Calculations on the gas-phase dissociation SiHMeCl → SiHCl + CH3 with CCSD(T)//ωB97X-D3(BJ) (remark: not checked against measurements) yield a BDE at 0 K of 2.41 eV. With transition-state theory on r²SCAN+rVV10, we obtain for the reaction HfCp(NMe2)3 → Hf(C5H5)(NMe2)2* + NMe2* (HfCp(NMe2)3 = (cyclopentadienyl)tris(dimethylamido)hafnium) at a full inhibitor layer of acetylacetone (enol) (bound by Hacac → C5H7O2* + ½ H2; 2.7 per nm²) on bare W(110) (1.48 nm² cell, gas at 10 Pa) (remark: not checked against measurements; from a constrained structure, not a true saddle; with estimated vibrations) a log10(A / s⁻¹) for the reaction from the adsorbed state at 250 °C of 8.2 and a log k (base 10, k in s⁻¹) for the surface reaction from the adsorbed state at 250 °C of -52.0. Calculations on MoO2Cl2 adsorbed on a full inhibitor layer of methanesulfonic acid (bound by MeSO3H + OH* → CH3SO3* + H2O; 3.4 per nm²), less one molecule per cell, on a-SiO₂ (4.1 OH/nm²) (cell footprint 1.45 nm²) with optB88-vdW//r²SCAN+rVV10 (remark: not checked against measurements; one patch of a glass that a learned potential made; the slab has a lower form) yield an energy change on adsorption of the intact molecule (negative if bound) of -0.83 eV. Calculations on polar orthorhombic (Pca21) HfO2 ((001) film at +1% biaxial strain) with r²SCAN+rVV10 yield a cell volume normalized per cation site of 33.57 Å³, an avg. polar displacement of anions vs. ideal fluorite lattice sites of 0.277 Å and an average in-plane stress (positive = tensile, negative = compressive) of 4.8 GPa. Calculations on single rhodium adatom on suspended monolayer PtSe₂ (1T polytype) without defects with r²SCAN+rVV10 (remark: not checked against measurements; may not be converged; a trap on the path costs more to leave) yield a cross-layer diffusion barrier starting at the landing site of 1.36 eV. Calculations on the aqueous-phase ligand exchange [Hg(H₂O)₆]²⁺ + NO₃⁻ → [Hg(NO₃)(H₂O)₅]⁺ + H₂O (ligand, in any protonation state: nitrate) with ωB97M-V/SMD//B3LYP-D4 with 12 explicit outer waters plus a DLPNO-CCSD(T) correction found without them (remark: the same calculation in ωB97M-V/SMD missed its lab check; the method's mean absolute error on like measurements is 2.3 log units) yield a log₁₀ K_bind (25 °C) of 2.9. Calculations on the band of the symmetric Si-H stretch of SiH3 bonded to Si (one mode per cell) at the reacting site after the step Si2H6(g) → Si2H5* + H* (at the two atoms of one dimer (bare Si and bare Si)) on (2×1) Si(001) with H termination everywhere else (cell covering 2.4 square nanometres) with r²SCAN+rVV10 (remark: not checked against measurements; this method's intensities are noisy on Si and Ge, and weak ones by twofold or more; the product may have lower forms) yield an infrared band strength per cell for out-of-plane polarisation of 0.5 km/mol. Calculations on an O atom (neighbours Ga at 1.83 Å (which has 4 O), Zn at 1.89 Å (4 O), Zn at 1.91 Å (4 O); 2.87 Å from the defect) at an O vacancy (charge +1; the missing O was bonded to 2 Ga and 2 Zn; nearest metals Zn at 1.4 Å, Ga at 1.8 Å, Zn at 2.3 Å, Ga at 2.3 Å and Ga at 3.4 Å) in In-Ga-Zn oxide (amorphous, 1:3:2 metal atomic ratio) with DFT-r2SCAN (remark: not checked against measurements; a learned potential made the glass; this form is never the stable one in HSE06) yield a ¹⁷O isotropic hfcc of -38.1 MHz, a smallest-magnitude principal value of the ¹⁷O hyperfine tensor of -25.7 MHz, an intermediate-magnitude principal value of the ¹⁷O hyperfine tensor of -25.8 MHz and a ¹⁷O hyperfine coupling Azz (largest-magnitude principal value) of -62.8 MHz. Calculations on PtAl₂ (111) in Fm3̄m (fluorite-type structure, 17.0 Å slab, relaxed in the 1×1 cell, cut between atomic planes 1.70 Å apart, with Al outermost on both sides, for the outermost Al atom) with DFT-r2SCAN yield an outward displacement from the ideal bulk position of -0.27 Å, a lateral displacement relative to the bulk-terminated position of 0.00 Å, a partial charge from Bader analysis of 1.70 e and a minimum Al-Pt distance of 2.486 Å. Calculations on the Mo_4 cluster on a 1T-SnS₂ monolayer (most favorable adsorption geometry found, cluster unreacted with the surface) with HSE06+D3(BJ)//r²SCAN+rVV10 (remark: the same calculation in r2SCAN+rVV10 missed its lab check; rests on an intact structure that is metastable against reacting with the surface) yield an average adatom–adatom binding energy per atom of the cluster, isolated-adatom reference (positive = attractive) of 0.07 eV, a binding energy per atom relative to free atoms (positive = bound) of 3.90 eV and a binding energy relative to separate adsorbed clusters of 2 and 2 atoms (positive if bound) of 2.63 eV. With harmonic transition-state theory on optB88-vdW//rev-vdW-DF2, we obtain for the reaction Ti(CH3)2Cp2* + H* → Ti(CH3)Cp2* + CH4* on Al-terminated Al3Ti(110) (remark: the same calculation in rev-vdW-DF2 missed its lab check on barriers) a log10 of the forward rate constant in s⁻¹ at 200 °C, per site at unit coverages of -0.6, a log10 of the forward rate constant in s⁻¹ at 300 °C, per site at unit coverages of 1.9, a log10 of the forward rate constant in s⁻¹ at 400 °C, per site at unit coverages of 3.7 and a lg(k_rev/s⁻¹) at 300 °C, site-normalised, unit coverages of -6.8. Calculations on an O atom (bonded to 4 In; 3.27 Å from the defect) at an O vacancy (charge 0; the missing O was bonded to 4 In; nearest metals In at 1.9 Å, In at 2.1 Å, In at 2.3 Å, In at 2.3 Å and In at 3.4 Å) in In-Ga-Zn oxide (amorphous, 10:1:1 metal atomic ratio) with DFT-r2SCAN (remark: not checked against measurements; a learned potential made the glass; with the core hole its sign may differ) yield an initial-state ΔBE(O 1s) vs. the O mean in the defect-free film of 0.37 eV and an initial-state O 1s core-level binding energy shift relative to the same atom in the defect-free structure of 0.09 eV. With harmonic transition-state theory on rev-vdW-DF2, we obtain for the reaction PO* → O* + P* on Si-terminated MnP-type RhSi(011) (axes b < a < c) (remark: this method missed its lab check on barriers) a log10 of the rate constant of the forward reaction in s⁻¹ at 200 °C of 2.3, a log10 of the rate constant of the forward reaction in s⁻¹ at 300 °C of 4.3, a log10 of the rate constant of the forward reaction in s⁻¹ at 400 °C of 5.6 and a lg(k_rev/s⁻¹) at 300 °C, site-normalised, unit coverages of 10.7. Calculations on an O atom (bonded to 2 In and 1 Zn; to 2 In and 2 Zn without the defect; 2.39 Å from the defect) at an O vacancy holding one H (charge -1; as H on metal; the missing O was bonded to 2 In and 1 Zn; nearest metals In at 1.6 Å, In at 1.8 Å, Zn at 2.2 Å, Zn at 2.6 Å and In at 3.4 Å) in low-density non-crystalline InGaZnO₄ (mass density 5.24 g/cm³) with HSE06 on r²SCAN geometries (remark: such values missed their lab check; a learned potential made the glass; metals trap two of the electrons, and in HSE06 such forms are almost never as stable as charge +1) yield a ¹⁷O quadrupolar coupling constant C_Q of 3.70 MHz. With DD-r²SCAN, we obtain for a Cu interstitial (Cuᵢ) in α-Al₂O₃ (minimum-energy configuration at every charge state) (remark: not checked against measurements) a lowest of the three principal elastic dipole components, charge +1, Fermi level pinned to the VBM (positive = lattice dilation) of 11.4 eV, an intermediate principal value of the elastic dipole tensor (positive = expansive) for charge state +1, Fermi level at the VBM of 11.4 eV and a largest principal elastic dipole component, q = +1, Fermi level referenced to and set at the VBM (positive sign for lattice dilation) of 29.4 eV. With r²SCAN+rVV10//rev-vdW-DF2, we obtain for the reaction Co(tmeda)Cl* + AlH(CH3)2Cl* → Co(tmeda)(CH3)Cl* + AlH(CH3)Cl* on Al/Co-terminated CoAl(110) (tmeda: tetramethylethylenediamine) (remark: this method puts whole depositions too far uphill; the energy of spin polarization is rev-vdW-DF2's; the slab's lower magnetic state isn't used) a surface reaction energy ΔE, each adsorbate in its own cell of -0.13 eV. Calculations on an O atom (bonded to 2 In and 2 Ga at 1.90 to 2.51 Å) in In-Ga-Zn oxide (amorphous, 4:1:1 metal atomic ratio) (melt-quench model no. 3, without defects) with HSE06 on r²SCAN geometries (remark: such values missed their lab check; a learned potential made the glass) yield a ¹⁷O quadrupolar coupling constant C_Q of 3.86 MHz. Calculations on the ligand transfer F* + SiCl4 → Cl* + SiFCl3, which hands Cl to the added Al atom (originally bonded to 5 F; already with 2 Cl in place of as many F) on α-AlF3(01-12) with one added AlF3 unit (1.92 nm² cell) with ωB97M-V//r²SCAN+rVV10 (remark: r2SCAN+rVV10 missed its lab check on barriers; a higher saddle may lie on the way; other bonds change too; the barrier may be largely the molecule's release from another site) yield an ETS − E_products(ads) of 0.83 eV. Calculations on a full inhibitor layer of chlorotrimethylsilane (bound by SiMe3Cl → SiC3H9* + Cl*) on bare Cu(111) surface (in-plane cell area 1.48 nm², areal density of 2.0 molecules/nm²) with r²SCAN+rVV10 (remark: this layer may not form) yield a maximum gap diameter in the layer after loss of its most weakly bound molecule of 6.1 Å, a van der Waals footprint of the molecules as a fraction of the surface area of 0.88, a maximum pinhole diameter of 1.7 Å and an average adsorbate height above the surface (to the top atom of each molecule) of 4.1 Å. Calculations on a Ta interstitial (Taᵢ) in beta-Si₃N₄ in P6₃/m (charge +2, spin 3/2, about S6 symmetry, nucleus: Si with 4 N at 1.72 to 1.74 Å, 4.55 Å from the atom with the most spin, mean of 6 alike) with PBEsol on HSE06 geometries yield a spin density integrated over the atom's Voronoi cell of 0.003 electrons. Calculations on Rh₂₀Si₈₀ (amorphous) (rapidly cooled from the melt, vibrations excluded) with LDA + Kubo-Greenwood on PBEsol geometries (remark: the same calculation in r2SCAN missed its lab check on glasses; such Si-rich glasses come out far too low; a learned potential made the glass) yield a zero-temperature resistivity of 265 μΩ cm. Calculations on the gas-phase dissociative electron attachment e⁻ + nPrSH → CH3CH2CHSH + H⁻ (parent molecule: 1-propanethiol) with B2GP-PLYP-D3(BJ)//ωB97X-D3(BJ) (remark: not checked against measurements) yield a thermodynamic energy threshold E_thr at 0 K of 3.38 eV. Calculations on the gas-phase reaction Os(PF3)3 → Os(PF3)2 + PF3 with a collision-limit estimate on r²SCAN-D4//PBE0-D3(BJ) (remark: not checked against measurements; a ground state's spin is unsure) yield a maximum possible log10 k∞ at 200 °C, k∞ in s⁻¹ of -5.0, a maximum possible log10 k∞ at 300 °C, k∞ in s⁻¹ of -0.8 and a maximum possible log10 k∞ at 400 °C, k∞ in s⁻¹ of 2.1. With DFT-r2SCAN, we obtain for H_i defect in amorphous In-Ga-Zn oxide, cation ratio In:Ga:Zn = 3:1:1 (H attached to In (1.87 Å) and a second In (1.91 Å), 2.41 Å from the closest O, charge state q = -1) (remark: a learned potential made the glass; this method's wavenumbers just missed their lab check) a harmonic ν_max of H of 1436 1/cm and a net atomic charge of H from Bader analysis of -0.44 e. With DFT-r2SCAN, we obtain for interstitial O in non-crystalline In-Ga oxide of metal ratio In:Ga = 2:1 (net charge -1, bond distances: O-Ga 1.86 Å, O-In 2.23/2.23 Å) (remark: a learned potential made the glass) a net atomic charge of that O from Bader analysis of -1.12 e. With transition-state theory with Eckart tunneling on r²SCAN-D4//ωB97X-D3(BJ), we obtain for the gas-phase ligand exchange Cu(acac)2 + AlH(CH3)2 → CuH(acac) + Al(acac)(CH3)2 (acac: acetylacetonate) (remark: not checked against measurements; in ωB97M-V at 300 °C it's limited by collisions, so only an upper bound; overstated, as the saddle lies below the reactants) a log10 k at 100 °C (high-pressure limit, k in cm³ molecule⁻¹ s⁻¹) of -9.5, a log10 k at 200 °C (high-pressure limit, k in cm³ molecule⁻¹ s⁻¹) of -9.4, a log10 k at 300 °C (high-pressure limit, k in cm³ molecule⁻¹ s⁻¹) of -9.4 and a log10 k at 400 °C (high-pressure limit, k in cm³ molecule⁻¹ s⁻¹) of -9.4. With HISS, we obtain for an O dangling bond (backed by one Si) near the interface of amorphous SiO2 on monolayer MoS2 (1.5 Å into the amorphous SiO2 from interface 1) (remark: one site in one model; shallow levels aren't counted; a metastable neutral radical may be missing) a stable charge state q for all Fermi levels in the gap of the MoS₂ monolayer of -1 e. With r²SCAN ΔSCF on r²SCAN+rVV10 geometries, we obtain for a C atom (bonded to 3 H and Si) of intact adsorbed SiMeCl3 on clean (110) surface of RuAl (surface coverage 1.00 nm⁻²) (remark: not checked against measurements; at best metastable, as a reacted form is lower) a core-level C 1s binding-energy shift (relative to C bonded to 3 H and Si in gaseous SiMeCl3, after adding the adsorbate-free surface's work function) of -1.12 eV, an initial-state part of the C 1s shift (relative to C bonded to 3 H and Si in gaseous SiMeCl3, after adding the adsorbate-free surface's work function) of 0.77 eV and a final-state (screening) part of the C 1s shift (relative to C bonded to 3 H and Si in gaseous SiMeCl3, after adding the adsorbate-free surface's work function) of -1.89 eV. With DFT-r2SCAN, we obtain for the (110) bcc Ta/(0001) hcp Ru heterojunction (most stable of 3 small samples, stacked bottom to top, 9:11 surface unit cells, max. strain 0.1%, 5° twist between close-packed directions, the two interfacial planes randomly intermixed (~25% of atoms exchanged)) (remark: the mixing is imposed, and needn't be stable) a Q_Bader/A of the lower Ta of 10.6 e/nm² and a net Bader charge per unit area of the upper Ru of -10.6 e/nm². Calculations on an O vacancy holding one H in amorphous Ga-Zn oxide (Ga:Zn = 1:2) (charge 0, with H bonded to Ga at 1.64 Å, Zn at 1.73 Å, and 2.48 Å from the nearest O) with DFT-r2SCAN (remark: a learned potential made the glass) yield a net atomic charge of H from Bader analysis of -0.44 e. Calculations on Al vacancy in Al in Fm-3m with r²SCAN + dilute-defect thermodynamics with r²SCAN vibrations (remark: this method missed its lab check on diffusion in compounds, but not in pure metals) yield a log10 of the equilibrium defect concentration per lattice site at 400 °C of -4.9. Calculations on Nb on the Mg site (Nb_Mg) in periclase (MgO) (minimum-energy configuration at every charge state) with DFT-r2SCAN (remark: the supercell may bias an open shell's anisotropy; not checked against measurements) yield a lower bound over defect orientations of the formation energy change per unit tensile biaxial strain in the (001) plane, charge +1, Fermi level at VBM of -115 meV/%, a maximum dE_f/dε over defect orientations for biaxial tensile strain in the (001) plane, q = +1, EF at the VBM of -76 meV/%, a dE_f/dε for uniaxial stress ∥ [110] (ε > 0 in tension, q = +1, EF = E_VBM, min. over orientations) of -55 meV/% and a max. dE_f/dε over orientations (uniaxial stress ∥ [110], tensile ε > 0, q = +1, EF = E_VBM) of -36 meV/%.